First-principles data

compound; space group; system; theory; remark; result
TiWAl; Cmcm; in the VWAl lattice; r²SCAN; -; "mean density of states in a window of roughly ±0.2 eV centred on EF 0.716 states/eV per atom; orientationally averaged unscreened plasma frequency 4.668 eV; mean ρ0 × λ over crystal directions 9.819 10⁻¹⁶ Ω m²"
Rh3Al5; Fmm2; -; BLYP; -; mean density of states in a window of roughly ±0.2 eV centred on EF 0.397 states/eV per atom
Mo2RuNi; P4/mmm; -; r2SCAN+rVV10; -; "mean density of states in a window of roughly ±0.2 eV centred on EF 0.581 states/eV per atom; average vF 5.298 10⁵ m/s; orientationally averaged unscreened plasma frequency 6.499 eV; ħω_p,ab 6.467 eV; c-axis unscreened plasma energy 6.562 eV; mean ρ0 × λ over crystal directions 7.422 10⁻¹⁶ Ω m²"
SrCuSi3; I4mm; -; rSCAN; -; mean density of states in a window of roughly ±0.2 eV centred on EF 0.184 states/eV per atom
Sc2CuSn; F-43m; -; WC; -; "mean density of states in a window of roughly ±0.2 eV centred on EF 1.873 states/eV per atom; average vF 1.499 10⁵ m/s"
Ta2V2GeSi; P4mm; -; LDA; -; mean density of states in a window of roughly ±0.2 eV centred on EF 0.559 states/eV per atom
BaPtInSn2; Imm2; (001) biaxial strain, ε = +1.6%; r²SCAN; -; "mean density of states in a window of roughly ±0.2 eV centred on EF 0.414 states/eV per atom; strain energy 3.938 meV atom⁻¹; mean in-plane normal stress in the tension-positive convention 1.417 GPa"
Ni2CuSn; I4/mmm; -; LDA; -; "mean density of states in a window of roughly ±0.2 eV centred on EF 0.544 states/eV per atom; average vF 5.268 10⁵ m/s"
Cr3Si; Pm-3n; -3.6% biaxial strain in the (001) plane, other dimensions held; revTPSS; -; "mean density of states in a window of roughly ±0.2 eV centred on EF 0.596 states/eV per atom; strain energy 67.88 meV atom⁻¹; mean in-plane normal stress in the tension-positive convention -29.63 GPa"
LaPtZn; P6_3/mmc; -; PBEsol+SOC; doubtful; mean density of states in a window of roughly ±0.2 eV centred on EF 0.695 states/eV per atom
TiV2Sn; Ama2; -; LDA; -; mean density of states in a window of roughly ±0.2 eV centred on EF 1.802 states/eV per atom
ZrRuPdGa; I-4m2; -; HSE06; -; "mean density of states in a window of roughly ±0.2 eV centred on EF 0.229 states/eV per atom; average vF 7.894 10⁵ m/s; Hill-averaged shear modulus GH 70.64 GPa; Hill Young's modulus EH 188.2 GPa; C11 241.0 GPa; C12 159.2 GPa"
MoRu7; Cmm2; -; rMS-RPBEl; -; mean density of states in a window of roughly ±0.2 eV centred on EF 0.786 states/eV per atom
MgSc3Ag2; P4/mmm; -; PBEsol; -; mean density of states in a window of roughly ±0.2 eV centred on EF 1.020 states/eV per atom
TaSi2; Fddd; -; optB88-vdW; -; mean density of states in a window of roughly ±0.2 eV centred on EF 0.269 states/eV per atom
W3MoC4; P-6m2; -; mBEEF; -; mean density of states in a window of roughly ±0.2 eV centred on EF 0.161 states/eV per atom
GeSi6C; P3m1; -; r2SCAN+rVV10; -; mean density of states in a window of roughly ±0.2 eV centred on EF 0.075 states/eV per atom
NiTe2; Pnnm; -; PBEsol; -; mean density of states in a window of roughly ±0.2 eV centred on EF 0.574 states/eV per atom
Sn2Cu; C2/c; -; optB86b-vdW; -; mean density of states in a window of roughly ±0.2 eV centred on EF 0.433 states/eV per atom
TaSi2C3; P3m1; -; r²SCAN; -; "mean density of states in a window of roughly ±0.2 eV centred on EF 0.346 states/eV per atom; Hill-averaged shear modulus GH 116.6 GPa; Hill Young's modulus EH 296.5 GPa; C11 437.5 GPa; C12 114.6 GPa; C13 97.80 GPa"
Nb4GaGeC2; P-6m2; -; LDA; -; mean density of states in a window of roughly ±0.2 eV centred on EF 0.401 states/eV per atom
BaPd2P2; P4/mmm; -; HSE03+SOC; -; mean density of states in a window of roughly ±0.2 eV centred on EF 0.172 states/eV per atom
EuMn2P2; P-3m1; -; r²SCAN; -; "mean density of states in a window of roughly ±0.2 eV centred on EF 0.907 states/eV per atom; spin polarization P close to the Fermi level 6.22 %; maximum site-projected spin moment 6.728 μ_B"
CrIn4; Im-3m; -; AM05; -; mean density of states in a window of roughly ±0.2 eV centred on EF 0.181 states/eV per atom